compound  space group  case  theory  result
Fe<sub>8</sub>Au  Immm  magnetic ordering: ferromagnetic  DFT-r2SCAN  magnetic moment 2.51 μB/atom
V<sub>6</sub>MoFe  P4/mmm  under biaxial strain of +2.4% in the (001) plane  DFT-r2SCAN  calculated band gap 0.00 eV